* C₁₀H₇I₂NO₃S (No. 2): rVV10 electron band mass 6.80 m0